## Ca4NaB3N6 (space group Im-3m)
a fit to the RPA's screening (on r²SCAN's bands) results
inverse range of the screening: 1.35 Å⁻¹